Simulation summary

ordered Ga0.25Al0.75P in P-43m by DFT-r2SCAN -> lattice thermal conductivity in its best direction at 300 K by the Boltzmann equation in r2SCAN 48.99 W/(m K), rise in the lattice thermal conductivity in r2SCAN at 300 K with one isotope of each element 2.66 %
Ga4GeSb2Te in I-42m by r²SCAN+rVV10 -> lattice thermal conductivity in its best direction at 300 K by the Boltzmann equation in r2SCAN 14.02 W/(m K)
spinel CdIn2O4 in Fd-3m by DFT-r2SCAN -> lattice thermal conductivity in its best direction at 300 K by the Boltzmann equation in r2SCAN 16.59 W/(m K)
wurtz-stannite GaCd2AgS4 by DFT-r2SCAN -> lattice thermal conductivity in its best direction at 300 K by the Boltzmann equation in r2SCAN 2.06 W/(m K)